Simulation summary

zinc-blende GaAs (space group F4̄3m, #216), B_As, q = -2; PBEsol; on-site force constant of B (in any direction): 13.3 eV/Å²